crystal; space group; case; theory; remark; result
Mn-Ag-Al compound MnAgAl4; I4/mmm, tetragonal; -; PBE; doubtful; electron spin polarization in an energy window around E_F 48.22 %
platinum nickel silicide PtNiSi; F-43m, cubic; pressure: 5 GPa; revPBE; -; "DOS near E_F (about ±0.2 eV) 0.623 states/eV per atom; mean Fermi speed 6.563 10⁵ m/s"
BiAsPI; P3m1; at 1 GPa; CHGNet 0.3.0 (machine-learned potential); -; atomic volume 29 Å^3/atom
KZn4SbO3; P-6m2, hexagonal; -; PBE; -; "mass density 4.669 g/cc; mean NN distance 2.153 Å; a 6.533 Å; lattice constant c 4.525 Å; average distance from the Sb site to its 6 nearest neighbors 2.826 Å"
Cu3PSb; Pmm2, orthorhombic; -; PET-OMat-S (machine-learned potential); -; K_0 77 GPa
HfO2 (hafnium oxide); P4_2/nmc, tetragonal; (001) in-plane biaxial strain of -0.75%; PBE; -; "total energy per atom referenced to zero strain 2.504 meV atom⁻¹; ⟨σ_∥⟩ (tension positive) -4.413 GPa"
copper indium scandium oxide Cu2InScO4; P-3m1, trigonal; -; LDA; -; min. optical phonon freq. at Γ (imag. as negative) 47.40 1/cm
ZnTiO3; Pm-3m; at 3 GPa; LDA; doubtful; DOS near E_F (about ±0.2 eV) 0.128 states/eV per atom
lead cadmium sulfide Pb5CdS6; C2/m, monoclinic; -; LAK; -; calculated lowest direct bandgap 1.455 eV
ordered Ba0.5Sr0.5PbO3; P4/mmm, tetragonal; -; LDA; doubtful: it includes the strain energy of another functional's geometry; enthalpy of formation -2.0 eV atom⁻¹
Mg2TiSiO6; R3, rhombohedral; pressure: 9 GPa; PBE; -; static ε_r 13
HfZr2TiN4; Pmm2; +1.5% uniaxial strain along [100]; PET-MAD-S 1.6 (machine-learned potential); -; atomic volume 12 Å^3/atom